Calculated properties

the MgGa2GeO6 (100) surface (space group C2/c) (8.3 Å film) was studied in DFT-PBEsol, where its VBM depth below vacuum equals 7.42 eV.

Within EV93, the Sr6SeTe5 (010) surface (space group C2/m) (13.9 Å film) is found to have a VBM depth below vacuum of 4.00 eV.

Within r2SCAN+D3(BJ), the RbZnP (11-20) surface (space group P-6m2) (6.1 Å film) is found to have a VBM depth below vacuum of 3.71 eV.

The (11-20) surface of Sr2NH (space group R-3m) (13.2 Å film) was studied in DFT-PBEsol, where its VBM depth below vacuum equals 2.47 eV.

the ordered Sr0.75Ca0.25S (110) surface (space group P4/mmm) (5.9 Å film) was studied in HISS, where its VBM depth below vacuum equals 5.56 eV.

Within HSE12s, the Ag2SiS3 (100) surface (space group Cmc21) (5.7 Å film) is found to have a VBM depth below vacuum of 6.41 eV.

Within HSE06+D3, a freestanding sheet of ordered W0.25Mo0.75SeTe (space group Cm) (2 layers) (remark: doubtful) is found to have a VBM depth below vacuum of 5.86 eV.

the Ge3Se4 (010) surface (space group C2/m) (7.4 Å film) was studied in DFT-HSE06 (remark: doubtful: this k-mesh is coarse for a metal), where its VBM depth below vacuum equals 5.43 eV.